Computed values

According to HSE06+BSE, NaGaTe2 (P-4m2) (+1% biaxial strain in the (001) plane, other dimensions held) has a median energy of the optical transitions of 3.949 eV.
According to r2SCAN+rVV10, LuN4O2Ta2Y (#42) (keeping the LaLuTa2N4O2 lattice) has a median energy of the optical transitions of 5.007 eV.
At the DFT-HSE06 level, CaFH (#215) shows a median energy of the optical transitions of 10.69 eV and an energy relative to the F-43m order of -7.930 meV/atom.
According to HSE06+BSE, GeO3Pb (#59) has a median energy of the optical transitions of 6.549 eV.
At the HSE06+BSE level, B3N2P (#42) shows a median energy of the optical transitions of 4.762 eV.
At the DFT-PBEsol level, MgHf2O5 (Cmcm) (on the lattice of MgNb2O5) shows a median energy of the optical transitions of 9.301 eV.
According to HSE06+BSE, MgCdTe2 (Amm2) (+3% uniaxial strain along [010]) has a median energy of the optical transitions of 4.394 eV.
At the DFT-r2SCAN level, C2KO6Sc (#148) shows a median energy of the optical transitions of 10.69 eV.
At the DFT-PBEsol level, AgGaO8SSe (#12) (C2/m-ordered, unlike-pair fraction 0%) shows a median energy of the optical transitions of 8.999 eV and an energy relative to the Cm order of 0.956 meV/atom.
According to HSE06+BSE, tausonite (O3SrTi) (+3% [001]/[110] shear strain) has a median energy of the optical transitions of 5.865 eV.
At the G0W0+BSE level, K2MgCl2I2 (I4/mmm) (at 1.5 GPa) shows a median energy of the optical transitions of 8.617 eV.
At the DFT-PBEsol level, delafossite AgAlO2 (#166) (ε = +1.5% along [11-20], all other strain components zero) shows a median energy of the optical transitions of 4.824 eV, an energy relative to the unstrained cell of 2.039 meV/atom and a uniaxial stress, positive in tension of 4.301 GPa.
According to DFT-r2SCAN, NO2SrTa (#26) (under uniaxial strain of +2% in the [010] direction) has a median energy of the optical transitions of 6.510 eV, an energy relative to the unstrained cell of 3.555 meV/atom and a uniaxial stress, positive in tension of 4.314 GPa.
At the DFT-PBEsol level, Ca2AgCuS2F2 (P-4m2) (on the lattice of Sr2AgCuS2F2) shows a median energy of the optical transitions of 4.973 eV.
At the rev-vdW-DF2 level, Bi4Ge3O12 (I4/mmm) shows a median energy of the optical transitions of 6.144 eV.
According to DFT-PBEsol, ordered CaCd0.5Zn0.5Se2 (#25) has a median energy of the optical transitions of 4.983 eV and an energy relative to the I-42m order of 5.613 meV/atom.